First-principles data

compound & space group & case & method & remark & result \\
\hline
C$_6$H$_6$N$_2$O$_2$Te & P-1, #2 & +2% (001) biaxial strain & DD-r²SCANH & - & calculated E$_g$^dir 4.343 eV \\
Nb5W4Cr & P4/mmm & - & DFT-r2SCAN & - & volume 16.4 Å^3/atom \\
indium bismuthide & P-6m2, #187 & - & rev-vdW-DF2 & - & D(E) averaged from about 0.2 eV below to about 0.2 eV above E$_F$ 0.570 states/eV per atom; Fermi-surface average of v$_F$ 9.269 10⁵ m/s \\
vanadium digermanide & P6$_2$22, #180 & +1% (0001) biaxial strain & PBEsol+DMFT & - & largest persistent d-electron local moment in the paramagnet 0.305 Bohr magnetons; max. d-shell μ$_{inst}$ 1.917 Bohr magnetons; ratio of the quasiparticle effective mass to the band mass 1.306 \\
Cr$_3$WTi$_2$ & P4/mmm, #123 & - & DFT-PBEsol & without LO-TO splitting & ω$_{max}$(Γ) 294 cm-1 \\
GaMn$_8$ & I4/mmm, #139 & - & MACE-MPA-0 (machine-learned potential) & - & K$_0$ 132 GPa \\
Ta$_2$Al$_3$Y$_3$O$_{14}$ & C2, #5 & - & DFT-PBEsol & - & ΔH$_f$ -3.16 eV/atom \\
BaRbAs & P-62m, #189 & - & DFT-PBEsol & doubtful: the gap is so narrow that the bands may be inverted & conduction-band effective mass 0.13 m0 \\